Calculations on Al5FeTi4 [P4/mmm] with hybrid DFT (HSE06) yield a DOS within ~0.2 eV of E_F of 0.358 states/eV per atom. Calculations on Hf7Mo [I4/mmm] with DFT (PBEsol) yield a DOS within ~0.2 eV of E_F of 1.462 states/eV per atom. Calculations on CoRh5 [P-3m1] with optPBE-vdW yield a DOS within ~0.2 eV of E_F of 1.398 states/eV per atom, a spin polarization ratio near the Fermi energy of -8.03 % and a maximum local spin moment of 1.735 μB. Calculations on Ti3Se2Te4 [P-6m2] with r²SCAN+rVV10 yield a DOS within ~0.2 eV of E_F of 0.415 states/eV per atom. With r²SCAN+SOC, we obtain for Ti6TaZr [Amm2] a DOS within ~0.2 eV of E_F of 1.008 states/eV per atom. With HLE17, we obtain for AuCuNiSr [Pm] a DOS within ~0.2 eV of E_F of 0.417 states/eV per atom. With TASK, we obtain for HfCsCl3 [P63/mmc] (remark: doubtful) a DOS within ~0.2 eV of E_F of 0.374 states/eV per atom. Calculations on In2Zn [Fm-3m] with DFT (LDA) yield a DOS within ~0.2 eV of E_F of 0.359 states/eV per atom. With rMS-RPBEl, we obtain for tetragonal Pt2Si (uniaxial strain ε = -1% along [110]) a DOS within ~0.2 eV of E_F of 0.241 states/eV per atom, a mean Fermi velocity ⟨v_F⟩ of 10.78 10⁵ m/s, an energy difference ΔE with respect to the unstrained lattice of 1.805 meV per atom and a σ_uniaxial (tensile > 0) of -3.803 GPa. In experiments on unstrained VPt3 (phase not stated), the ordered moment is 1 μB (for V, 1.7 K, atomically ordered). Calculations on VPt3 [Pm-3m] (+3% biaxial strain in the (001) plane) with r²SCAN-L yield a DOS within ~0.2 eV of E_F of 1.112 states/eV per atom, a spin polarization ratio near the Fermi energy of 65.80 %, a maximum local spin moment of 1.596 μB, an energy difference ΔE with respect to the unstrained lattice of 22.15 meV per atom and an average in-plane stress (tensile positive) of 7.722 GPa. With AM05, we obtain for Hf2WC2N [Imm2] a DOS within ~0.2 eV of E_F of 0.314 states/eV per atom. Calculations on CuPt7 [Fm-3m] (uniaxial strain ε = -2% along [111]) with DFT (PBEsol) yield a DOS within ~0.2 eV of E_F of 1.200 states/eV per atom, an energy difference ΔE with respect to the unstrained lattice of 5.296 meV per atom and a σ_uniaxial (tensile > 0) of -5.883 GPa.